DFT results

r2SCAN meta-GGA gives the GeNi₂SbZr₂ (110) surface (space group I4̄2d) (8.4 Å film) a mean density of states in a window of roughly ±0.2 eV centred on EF of 0.594 states/eV per atom.
DFT (PBEsol) predicts that a film, in (100) orientation, of Ga₃LaZn (about 9 Å thick, with Al for the outermost Ga) (remark: doubtful) has a mean density of states in a window of roughly ±0.2 eV centred on EF of 0.495 states/eV per atom.
vdW-DF-cx predicts that a 2D sheet of CdI₄Pb (space group C2/m) (1 layer) has a calculated lowest direct band-gap energy E_dir of 2.604 eV.
rMS-RPBEl gives In₁₁Sr₃ (space group C2/m) a mean density of states in a window of roughly ±0.4 eV centred on EF of 0.372 states/eV per atom.
r2SCAN+D3(BJ) gives phosphorus at the selenium position (P_Se) (6-fold site) in Sb₁₀Se₃ (space group R3̄m) (1 in 12) a cell parameter a of 4.222 Å, a length of lattice vector c of 73.95 Å, an average distance from the dopant site to its 6 nearest neighbors of 2.932 Å and a change in cell volume per atom of -0.267 %.
DFT (PBEsol) predicts that a film, in (001) orientation, of MgRhZn (about 14 Å thick (on the ordered crystal's own axes), with Ag for the outermost Mg) has a workfunction of 4.99 eV.
DFT (PBEsol) predicts that the (11-20) surface of HfZrNb2N4 (space group P3m1) (4.6 Å film) has a calculated bandgap energy of 0.00 eV.
DFT (PBEsol) gives calcium at the strontium position (Ca_Sr) in strontium yttrium oxide (SrY₂O₄) (space group Cmcm) (1 in 4) a substitution energy E_sub of -0.07 eV.
DFT-LDA predicts that SSe₇Sn₂V₂ (space group Cm) has a mean density of states in a window of roughly ±0.4 eV centred on EF of 0.660 states/eV per atom, a spin polarisation of the electronic states near the Fermi level of 35.02 % and a maximum spin magnetic moment on a single atom of 0.772 μB.
HSE06 hybrid DFT predicts that a film, in (010) orientation, of CdSbTl (about 10 Å thick, with Hg for the outermost Tl) has a calculated bandgap energy of 0.00 eV.
optB86b-vdW predicts that the neutral yttrium vacancy (V_Y) (site 1 of 2) in InN₆Sc₃Y₂ (space group Pm) (24-atom cell) (remark: doubtful: the moment doesn't fit the electron count, so bands are partly filled on this k-mesh) has a net magnetic moment of the simulation cell (spin only) of 0.615 μB and a maximum spin magnetic moment on a single atom of 0.101 μB.
DFT (PBEsol) gives Bi₂PdY₆ (space group P6̄2m) an elastic stiffness coefficient c33 of 92.71 GPa, an elastic stiffness coefficient c44 of 41.24 GPa, a Hill-averaged Poisson ratio of 0.278, an aggregate compressional wave velocity VP of 3.845 km s⁻¹, an isotropic aggregate VS of 2.132 km s⁻¹ and a θD from elastic constants of 234.6 K.
optB86b-vdW gives the GaMg₂ (0001) surface (space group P6₃/mmc) (14.4 Å film) a workfunction of 3.87 eV.
PBEsol+DMFT predicts that IrSrTi (space group P4/nmm) has a highest long-lived on-site d-electron moment in the paramagnetic (PM) phase of 0.170 μB, a largest instantaneous d-shell magnetic moment of 1.597 μB and a quasiparticle mass enhancement 1/Z of 1.107.
r2SCAN+rVV10 predicts that magnesium at the vanadium position (Mg_V) in α-vanadium pentoxide (space group Pmmn) (1 in 8) (remark: doubtful: this method may have relaxed the cell to another structure than the given one) has a substitution energy E_sub of 3.99 eV.
HSE06 hybrid DFT predicts that the neutral aluminum vacancy (V_Al) in Al₂Au₈Mg (space group P1̄) (33-atom cell, from the pure elements) (remark: doubtful: it includes the strain energy of another functional's geometry) has an energy of formation of 1.68 eV.